rev-vdW-DF2 gives BH2OC(CF3)(CHC(CF3)(O)) adsorbed on Cu(111) (remark: some starts fell apart, so it may be short-lived) a longest O–C bond in the adsorbed species of 1.46 Å, a max. C-C bond length (adsorbate) of 1.54 Å and a longest C–F bond in the adsorbed species of 1.36 Å.